Calculated properties

Fe2Al in I41/amd by DFT (r2SCAN) => V/N 12.5 Å³/atom
Cs8Ga11 in R-3c by DFT (r2SCAN) => V/N 38.8 Å³/atom